Calculated properties

The (001) surface of orthorhombic MoPt2 in Immm, No. 71 (12.4 Å thin film) was studied in r2SCAN, where its mean nearest-neighbour distance equals 2.716 Å, its distance between the top and bottom atomic planes of the slab equals 10.91 Å and its closest atom–atom distance equals 2.694 Å.

Within HSE06, a thin film exposing the (100) face of Ba2CdB2O6 (about 8 Å thick, with lead in place of the outermost barium) is found to have a VBM depth below vacuum of 6.27 eV.